Calculated properties

formula & symmetry & method & result \\
\hline
NiAlW2O8 (nickel aluminum tungsten oxide) & P1 & r2SCAN+U & electron density-of-states effective mass 10 m0; CB effective density of states at 300 K 8.5e+20 cm^-3; separation between the lowest conduction band and the next one of the same spin 0.01 eV; hole effective mass 16 m0; hole density-of-states effective mass 14 m0; valence-band effective DOS at 300 K 1.3e+21 cm^-3 \\
FrBa2Co2F9 (francium barium cobalt fluoride) & R3m & r2SCAN+U & electron density-of-states effective mass 24 m0; CB effective density of states at 300 K 2.9e+21 cm^-3; separation between the lowest conduction band and the next one of the same spin 0.88 eV; ΔE from CBM to opposite-spin CBM 0.01 eV; hole effective mass 47 m0; hole density-of-states effective mass 31 m0 \\
La2ScTaO7 (lanthanum scandium tantalum oxide) & Imma & DFT (r2SCAN) & electron density-of-states effective mass 4.1 m0; CB effective density of states at 300 K 2.1e+20 cm^-3; spacing of the two lowest CBs 0.00 eV; hole effective mass 1.8 m0; hole density-of-states effective mass 2.5 m0; valence-band effective DOS at 300 K 9.9e+19 cm^-3 \\
Cs2TlTiCl6 & P-1 & r2SCAN+U+rVV10 & electron density-of-states effective mass 3.0 m0; CB effective density of states at 300 K 1.3e+20 cm^-3; separation between the lowest conduction band and the next one of the same spin 0.05 eV; ΔE from CBM to opposite-spin CBM 0.64 eV; hole effective mass 9.3 m0; hole density-of-states effective mass 3.9 m0 \\
SrB12H12 & P31c & DFT (r2SCAN) & electron density-of-states effective mass 1.2 m0; CB effective density of states at 300 K 3.3e+19 cm^-3; spacing of the two lowest CBs 0.08 eV; hole effective mass 6.5 m0; hole density-of-states effective mass 16 m0; valence-band effective DOS at 300 K 1.7e+21 cm^-3 \\
Sr2SnSe4 (strontium tin selenide) & P21/m & r2SCAN+rVV10 & electron density-of-states effective mass 0.44 m0; CB effective density of states at 300 K 7.3e+18 cm^-3; spacing of the two lowest CBs 0.11 eV; hole effective mass 0.60 m0; hole density-of-states effective mass 1.0 m0; valence-band effective DOS at 300 K 2.5e+19 cm^-3 \\
Cs8In2O7 (cesium indium oxide) & P21/c & r2SCAN+rVV10 & electron density-of-states effective mass 0.38 m0; CB effective density of states at 300 K 5.9e+18 cm^-3; spacing of the two lowest CBs 0.40 eV; hole effective mass 9.7 m0; hole density-of-states effective mass 10 m0; valence-band effective DOS at 300 K 8.5e+20 cm^-3 \\
C3H10Cu2N14 & P-1 & r2SCAN+rVV10 & electron density-of-states effective mass 12 m0; CB effective density of states at 300 K 1e+21 cm^-3; separation between the lowest conduction band and the next one of the same spin 0.04 eV; hole density-of-states effective mass 15 m0; valence-band effective DOS at 300 K 1.5e+21 cm^-3; energy separation to the next valence band of the same spin 0.00 eV \\
hulsite (Fe3O2(BO3)) & - & r2SCAN+U & electron density-of-states effective mass 4.3 m0; CB effective density of states at 300 K 2.2e+20 cm^-3; separation between the lowest conduction band and the next one of the same spin 0.42 eV; hole effective mass 8.2 m0; hole density-of-states effective mass 11 m0; valence-band effective DOS at 300 K 9.6e+20 cm^-3 \\
Cs2GeCl5F & I4mm & r2SCAN+rVV10 & electron density-of-states effective mass 0.66 m0; CB effective density of states at 300 K 1.4e+19 cm^-3; spacing of the two lowest CBs 3.41 eV; hole effective mass 2.1 m0; hole density-of-states effective mass 4.0 m0; valence-band effective DOS at 300 K 2e+20 cm^-3 \\
Sr3FeMoO7 (strontium iron molybdenum oxide) & I4mm & r2SCAN+U & electron density-of-states effective mass 20 m0; CB effective density of states at 300 K 2.3e+21 cm^-3; separation between the lowest conduction band and the next one of the same spin 0.00 eV; hole effective mass 1.6 m0; hole density-of-states effective mass 2.7 m0; valence-band effective DOS at 300 K 1.1e+20 cm^-3 \\
CsRbNbF6 (cesium rubidium niobium fluoride) & P-31c & DFT (r2SCAN) & electron density-of-states effective mass 32 m0; CB effective density of states at 300 K 4.6e+21 cm^-3; separation between the lowest conduction band and the next one of the same spin 0.00 eV; ΔE from CBM to opposite-spin CBM 0.43 eV; hole density-of-states effective mass 24 m0; valence-band effective DOS at 300 K 2.9e+21 cm^-3 \\
MgFeAl6Si2O12(BO3)2 & Pmc21 & r2SCAN+U & electron density-of-states effective mass 0.86 m0; CB effective density of states at 300 K 2e+19 cm^-3; separation between the lowest conduction band and the next one of the same spin 0.13 eV; hole density-of-states effective mass 23 m0; valence-band effective DOS at 300 K 2.7e+21 cm^-3; energy separation to the next valence band of the same spin 0.00 eV \\
Na3Sc2MoO6 (sodium scandium molybdenum oxide) & C2/m & r2SCAN+U & electron density-of-states effective mass 5.4 m0; CB effective density of states at 300 K 3.1e+20 cm^-3; separation between the lowest conduction band and the next one of the same spin 0.29 eV; hole effective mass 5.2 m0; hole density-of-states effective mass 13 m0; valence-band effective DOS at 300 K 1.2e+21 cm^-3 \\
RbAc2US6 & R3 & r2SCAN+rVV10 & electron density-of-states effective mass 8.3 m0; CB effective density of states at 300 K 6e+20 cm^-3; separation between the lowest conduction band and the next one of the same spin 0.01 eV; ΔE from CBM to opposite-spin CBM 0.48 eV; hole density-of-states effective mass 24 m0; valence-band effective DOS at 300 K 3e+21 cm^-3 \\
PbLa3VO8 (lead lanthanum vanadium oxide) & Cmcm & DFT (r2SCAN) & electron density-of-states effective mass 6.9 m0; CB effective density of states at 300 K 4.6e+20 cm^-3; spacing of the two lowest CBs 0.00 eV; hole effective mass 4.1 m0; hole density-of-states effective mass 8.6 m0; valence-band effective DOS at 300 K 6.3e+20 cm^-3 \\
RbNF6 & R-3 & DFT (r2SCAN) & electron density-of-states effective mass 2.0 m0; CB effective density of states at 300 K 7e+19 cm^-3; spacing of the two lowest CBs 3.87 eV; VB1–VB2 splitting 0.00 eV \\
Ba4Sb4Se11 & Pnnm & r2SCAN+rVV10 & electron density-of-states effective mass 4.0 m0; CB effective density of states at 300 K 2e+20 cm^-3; spacing of the two lowest CBs 0.00 eV; hole effective mass 1.1 m0; hole density-of-states effective mass 1.7 m0; valence-band effective DOS at 300 K 5.8e+19 cm^-3 \\
Co3MnO8 (cobalt manganese oxide) & R-3m & r2SCAN+U+rVV10 & electron density-of-states effective mass 11 m0; CB effective density of states at 300 K 9.5e+20 cm^-3; separation between the lowest conduction band and the next one of the same spin 0.01 eV; hole effective mass 2.5 m0; hole density-of-states effective mass 4.8 m0; valence-band effective DOS at 300 K 2.6e+20 cm^-3 \\
C8H3BrO4Zn & P21/c & r2SCAN+rVV10 & electron density-of-states effective mass 7.1 m0; CB effective density of states at 300 K 4.8e+20 cm^-3; spacing of the two lowest CBs 0.00 eV; hole effective mass 3.6 m0; hole density-of-states effective mass 4.3 m0; valence-band effective DOS at 300 K 2.2e+20 cm^-3 \\
Mg2GaCr3S8 (magnesium gallium chromium sulfide) & R-3m & DFT (r2SCAN) & electron density-of-states effective mass 0.44 m0; CB effective density of states at 300 K 7.3e+18 cm^-3; separation between the lowest conduction band and the next one of the same spin 0.57 eV; hole effective mass 7.7 m0; hole density-of-states effective mass 15 m0; valence-band effective DOS at 300 K 1.5e+21 cm^-3 \\
SrTi4N6 (strontium titanium nitride) & Cmcm & DFT (r2SCAN) & electron density-of-states effective mass 2.6 m0; CB effective density of states at 300 K 1e+20 cm^-3; spacing of the two lowest CBs 0.00 eV; hole effective mass 1.3 m0; hole density-of-states effective mass 3.1 m0; valence-band effective DOS at 300 K 1.4e+20 cm^-3 \\
LiTl2TaS4 & C2 & r2SCAN+rVV10 & electron density-of-states effective mass 1.8 m0; CB effective density of states at 300 K 5.9e+19 cm^-3; spacing of the two lowest CBs 0.33 eV; hole effective mass 0.81 m0; hole density-of-states effective mass 0.85 m0; valence-band effective DOS at 300 K 2e+19 cm^-3 \\
Rb2VBr2Cl4 & I4/mmm & r2SCAN+U+rVV10 & electron density-of-states effective mass 1.7 m0; CB effective density of states at 300 K 5.8e+19 cm^-3; separation between the lowest conduction band and the next one of the same spin 0.03 eV; ΔE from CBM to opposite-spin CBM 0.85 eV; hole effective mass 3.0 m0; hole density-of-states effective mass 2.1 m0 \\
NaAlH2 (sodium aluminum hydride) & Pm & DFT (r2SCAN) & electron density-of-states effective mass 0.56 m0; CB effective density of states at 300 K 1.1e+19 cm^-3; spacing of the two lowest CBs 0.80 eV; hole effective mass 0.32 m0; hole density-of-states effective mass 2.2 m0; valence-band effective DOS at 300 K 8.3e+19 cm^-3 \\
FeTi4(PO4)6 & C2 & r2SCAN+U & electron density-of-states effective mass 17 m0; CB effective density of states at 300 K 1.8e+21 cm^-3; separation between the lowest conduction band and the next one of the same spin 0.10 eV; ΔE from CBM to opposite-spin CBM 0.01 eV; hole density-of-states effective mass 13 m0; valence-band effective DOS at 300 K 1.2e+21 cm^-3 \\
KCoZnH6 & P312 & DFT (r2SCAN) & electron density-of-states effective mass 2.1 m0; CB effective density of states at 300 K 7.6e+19 cm^-3; spacing of the two lowest CBs 1.74 eV; hole effective mass 6.0 m0; hole density-of-states effective mass 6.3 m0; valence-band effective DOS at 300 K 3.9e+20 cm^-3 \\
CsPb2O4 & R3m & DFT (r2SCAN) & electron density-of-states effective mass 1.7 m0; CB effective density of states at 300 K 5.5e+19 cm^-3; spacing of the two lowest CBs 1.51 eV; hole effective mass 10 m0; hole density-of-states effective mass 16 m0; valence-band effective DOS at 300 K 1.7e+21 cm^-3 \\
CsIn2TiBr6 (cesium indium titanium bromide) & Cm & r2SCAN+U+rVV10 & electron density-of-states effective mass 13 m0; CB effective density of states at 300 K 1.1e+21 cm^-3; separation between the lowest conduction band and the next one of the same spin 0.04 eV; hole effective mass 0.38 m0; hole density-of-states effective mass 0.58 m0; valence-band effective DOS at 300 K 1.1e+19 cm^-3 \\
C5H3NO3S & Pna21 & r2SCAN+rVV10 & electron density-of-states effective mass 11 m0; CB effective density of states at 300 K 8.8e+20 cm^-3; spacing of the two lowest CBs 0.00 eV; hole effective mass 6.8 m0; hole density-of-states effective mass 5.1 m0; valence-band effective DOS at 300 K 2.9e+20 cm^-3 \\
TiTaO4 (titanium tantalum oxide) & I41md & r2SCAN+U & electron density-of-states effective mass 3.1 m0; CB effective density of states at 300 K 1.4e+20 cm^-3; separation between the lowest conduction band and the next one of the same spin 0.01 eV; hole effective mass 4.8 m0; hole density-of-states effective mass 13 m0; valence-band effective DOS at 300 K 1.1e+21 cm^-3 \\
C8H16N6NiO4 & P21/c & r2SCAN+rVV10 & electron density-of-states effective mass 21 m0; CB effective density of states at 300 K 2.4e+21 cm^-3; spacing of the two lowest CBs 0.00 eV; hole density-of-states effective mass 21 m0; valence-band effective DOS at 300 K 2.5e+21 cm^-3; VB1–VB2 splitting 0.00 eV \\